The Cl interstitial in cubic Al$_2$Au [Fm$\bar{3}$m] was studied in DFT-r2SCAN (remark: not checked against measurements; a host atom left its site as it relaxed), where its defect formation energy relative to the lowest-energy Cl site at the Au-rich limit where a native defect becomes spontaneous equals 1.29 eV, its defect formation energy relative to the lowest-energy Cl site at the Al-rich limit where a native defect becomes spontaneous equals 1.76 eV and its E$_f$ − E$_f$,min for Cl sites at mid-range chemical potentials equals 0.83 eV. Within RPBE, a Cl atom occupying a Si lattice site in hexagonal Ti$_5$Si$_3$ [P6$_3$/mcm] (remark: not checked against measurements) is found to have a defect formation energy relative to the lowest-energy Cl site at the Ti-rich limit where a native defect becomes spontaneous of 0.31 eV, a defect formation energy relative to the lowest-energy Cl site at the Si-rich limit where a native defect becomes spontaneous of 2.69 eV and an E$_f$ − E$_f$,min for Cl sites at mid-range chemical potentials of 1.50 eV.